formula & system & method & remark & result \\
\hline
a-InGaZnO (In:Ga:Zn = 3:1:1) & In atom (bonded to 6 O at 2.09 to 2.26 Å), defect-free, quenched sample 7 & LAK on r2SCAN geometries & such values missed their lab check, which had only other elements; a learned potential made the glass & quadrupole coupling constant C_Q of ¹¹⁵In -138 MHz \\
amorphous InZnO_x (In/Zn = 2/1) & In atom (bonded to 5 O; 2.96 Å from the defect) at interstitial H (charge -1; as a hydroxyl; nearest metals Zn at 2.4 Å, In at 2.5 Å, Zn at 2.8 Å, Zn at 2.8 Å and Zn at 2.9 Å) & r2SCAN & such values missed their lab check, which had only other elements; a learned potential made the glass; it may ionize in a larger cell; metals trap two of the electrons, and in HSE06 such forms are almost never as stable as charge +1; includes a lasting rearrangement of the glass & quadrupole coupling constant C_Q of ¹¹⁵In -128 MHz; ηQ 0.51 \\
amorphous In-Ga-Zn oxide (In:Ga:Zn = 2:1:1) & In atom (bonded to 6 O; 3.36 Å from the defect) at an O vacancy holding one H (charge -1; as H on metal; the missing O was bonded to 2 In and 1 Ga; nearest metals In at 2.0 Å, In at 2.1 Å, Ga at 2.1 Å, Zn at 2.7 Å and Zn at 3.2 Å) & HSE06 on r2SCAN geometries & such values missed their lab check, which had only other elements; a learned potential made the glass; it may ionize in a larger cell; metals trap two of the electrons, and in HSE06 such forms are almost never as stable as charge +1 & quadrupole coupling constant C_Q of ¹¹⁵In -274 MHz \\
amorphous In-Zn oxide (In:Zn = 1:1) & In atom (bonded to 4 O; to 5 O without the defect; 2.65 Å from the defect) at an O vacancy (charge 0; the missing O was bonded to 3 In; nearest metals In at 2.0 Å, In at 2.3 Å, In at 2.6 Å, Zn at 3.2 Å and Zn at 3.3 Å) & r2SCAN & such values missed their lab check, which had only other elements; a learned potential made the glass; it may ionize in a larger cell & quadrupole coupling constant C_Q of ¹¹⁵In -117 MHz; ηQ 0.32 \\
In2O3 in the amorphous state & In atom (bonded to 6 O; 2.71 Å from the defect) at interstitial H (charge +1; as a hydroxyl; nearest metals In at 2.7 Å, In at 2.7 Å, In at 2.7 Å, In at 3.2 Å and In at 3.8 Å) & LAK on r2SCAN geometries & such values missed their lab check, which had only other elements; a learned potential made the glass; the structure isn't a minimum in HSE06 & quadrupole coupling constant C_Q of ¹¹⁵In 146 MHz \\
amorphous InGaO_x (In/Ga = 2/1) & In atom (bonded to 5 O; to 6 O without the defect; 2.57 Å from the defect) at an O vacancy holding two H (charge +2; as one H on metal and a hydroxyl; the missing O was bonded to 2 In and 2 Ga; nearest metals Ga at 1.8 Å, Ga at 1.9 Å, In at 2.7 Å, In at 3.2 Å and Ga at 3.5 Å) & LAK on r2SCAN geometries & such values missed their lab check, which had only other elements; a learned potential made the glass; includes a lasting rearrangement of the glass & quadrupole coupling constant C_Q of ¹¹⁵In 311 MHz \\
amorphous In-Ga oxide (In:Ga = 3:1) & In atom (bonded to 5 O; 2.76 Å from the defect) at an O vacancy (charge 0; the missing O was bonded to 3 In and 1 Ga; nearest metals In at 1.5 Å, In at 2.4 Å, Ga at 2.5 Å, In at 2.6 Å and In at 2.8 Å) & r2SCAN & such values missed their lab check, which had only other elements; a learned potential made the glass; it may ionize in a larger cell; includes a lasting rearrangement of the glass; the sign means little, as η is near 1 & quadrupole coupling constant C_Q of ¹¹⁵In -139 MHz; ηQ 0.98 \\
amorphous In-Ga-Zn oxide (In:Ga:Zn = 2:3:1) & In atom (neighbours O at 2.18, 2.21, 2.23, 2.29 and 2.43 Å; H at 1.72 Å; nearest metal Ga at 3.04 Å; 1.72 Å from the defect) at interstitial H (charge -1; as H on metal; nearest metals In at 1.7 Å, In at 3.0 Å, Ga at 3.1 Å, Ga at 3.3 Å and Ga at 3.6 Å) & LAK on r2SCAN geometries & such values missed their lab check, which had only other elements; a learned potential made the glass; usually not the lowest form at this charge & quadrupole coupling constant C_Q of ¹¹⁵In -403 MHz; ηQ 0.17 \\
a-InGaZnO (In:Ga:Zn = 3:2:1) & In atom (bonded to 6 O; 3.85 Å from the defect) at an O vacancy holding one H (charge -1; as H on metal; the missing O was bonded to 1 In, 1 Ga and 1 Zn; nearest metals In at 1.9 Å, Ga at 2.0 Å, Zn at 2.4 Å, In at 2.5 Å and Ga at 3.0 Å) & r2SCAN & such values missed their lab check, which had only other elements; a learned potential made the glass; it may ionize in a larger cell; metals trap two of the electrons, and in HSE06 such forms are almost never as stable as charge +1; includes a lasting rearrangement of the glass & quadrupole coupling constant C_Q of ¹¹⁵In -216 MHz; ηQ 0.78 \\
amorphous In-Ga-Zn oxide (In:Ga:Zn = 4:1:1) & In atom (bonded to 5 O at 2.06 to 2.26 Å), defect-free, quenched sample 5 & LAK on r2SCAN geometries & such values missed their lab check, which had only other elements; a learned potential made the glass & quadrupole coupling constant C_Q of ¹¹⁵In 153 MHz \\
amorphous In-Ga oxide (In:Ga = 1:1) & In atom (bonded to 5 O; 3.76 Å from the defect) at an O vacancy (charge 0; the missing O was bonded to 2 In and 1 Ga; nearest metals Ga at 1.6 Å, In at 2.0 Å, In at 2.3 Å, In at 3.6 Å and In at 3.7 Å) & HSE06 on r2SCAN geometries & such values missed their lab check, which had only other elements; a learned potential made the glass; the sign means little, as η is near 1 & quadrupole coupling constant C_Q of ¹¹⁵In 155 MHz \\
amorphous InZnO_x (In/Zn = 1/2) & In atom (bonded to 6 O; 3.84 Å from the defect) at interstitial H (charge -1; as H on metal; nearest metals Zn at 1.6 Å, In at 2.2 Å, Zn at 2.4 Å, Zn at 3.1 Å and In at 3.3 Å) & r2SCAN & such values missed their lab check, which had only other elements; a learned potential made the glass; usually not the lowest form at this charge & quadrupole coupling constant C_Q of ¹¹⁵In 101 MHz; ηQ 0.70 \\
amorphous In-Ga-Zn oxide (In:Ga:Zn = 2:1:3) & In atom (bonded to 5 O; 3.70 Å from the defect) at interstitial H (charge -1; as H on metal; nearest metals Zn at 1.7 Å, Zn at 1.8 Å, Zn at 1.9 Å, Ga at 3.5 Å and In at 3.5 Å) & r2SCAN & such values missed their lab check, which had only other elements; a learned potential made the glass; usually not the lowest form at this charge; includes a lasting rearrangement of the glass & quadrupole coupling constant C_Q of ¹¹⁵In 302 MHz; ηQ 0.79 \\
a-InGaZnO (In:Ga:Zn = 10:1:1) & In atom (bonded to 5 O at 2.05 to 2.24 Å), defect-free, quenched sample 7 & r2SCAN with semicore states & such values missed their lab check, which had only other elements; a learned potential made the glass & quadrupole coupling constant C_Q of ¹¹⁵In -165 MHz \\
amorphous In-Zn oxide (In:Zn = 5:1) & In atom (bonded to 5 O and 1 H; to 5 O without the defect; 1.80 Å from the defect) at an O vacancy holding one H (charge +1; as H on metal; the missing O was bonded to 3 In and 1 Zn; nearest metals In at 1.8 Å, In at 2.0 Å, Zn at 2.2 Å, In at 2.4 Å and In at 3.4 Å) & r2SCAN & such values missed their lab check, which had only other elements; a learned potential made the glass; includes a lasting rearrangement of the glass & quadrupole coupling constant C_Q of ¹¹⁵In -165 MHz; ηQ 0.87 \\
a-InGaZnO4 (cooling rate 270 K/ps) & In atom (bonded to 5 O; 2.06 Å from the defect) at an O vacancy (charge +2; the missing O was bonded to 1 In and 2 Ga; nearest metals Ga at 2.0 Å, In at 2.1 Å, In at 2.8 Å, Ga at 3.0 Å and Ga at 3.1 Å) & HSE06 on r2SCAN geometries & such values missed their lab check, which had only other elements; a learned potential made the glass & quadrupole coupling constant C_Q of ¹¹⁵In 265 MHz \\